Simulation summary

Crystal, Case, Functional, Cell length a [angstrom], c-axis lattice parameter [angstrom], Average distance from the impurity site to the 3 nearest atoms [angstrom], ΔV/V (per-atom volumes) [%]
trirutile-type MgBi2O6, "O-site P (site 2 of 2), 1 out of 24", r²SCAN, 4.964, 10.36, 1.492, 11.51